1. K4IF3 [Pm-3m]: PET-OMAD-S (machine-learned potential) (remark: doubtful: the cell and its end members may not have kept one structure) mixing energy relative to KI and KF in the Fm-3m structure 273.5 meV atom⁻¹